Calculated properties

rhodium aluminide in Pm-3m, Ti_Al defect
functional: RPBE
remark: not checked against measurements
formation energy relative to that of Ti's most stable site (extreme Rh-rich limit, where a native defect costs no energy): 0.00 eV
formation energy relative to that of Ti's most stable site (extreme Al-rich limit, where a native defect costs no energy): 0.00 eV
formation energy relative to that of Ti's most stable site (chemical potentials midway between their two extremes): 0.00 eV

Ni2Al3 in P-3m1, Ti_Al defect, Al (1a) site
functional: DFT-PBEsol
remark: not checked against measurements
formation energy relative to that of Ti's most stable site (extreme Ni-rich limit, where a native defect costs no energy): 0.31 eV
formation energy relative to that of Ti's most stable site (extreme Al-rich limit, where a native defect costs no energy): 0.92 eV
formation energy relative to that of Ti's most stable site (chemical potentials midway between their two extremes): 0.61 eV